Computed values

Within r2SCAN+rVV10, a single Cu adatom on Cu(111) with Pb in a quarter of its top layer (remark: the added element's arrangement is assumed) is found to have a nearest-neighbor Cu distance at the saddle point of the minimum-barrier hop of 2.24 Å, a height above the topmost atom of the clean surface at the saddle point of the lowest-barrier hop of 1.02 Å, a Bader charge at the saddle point of the lowest-barrier hop of 0.05 e and a magnitude of the adatom's Hirshfeld spin moment at the transition state of the lowest-barrier hop of 0.00 μB.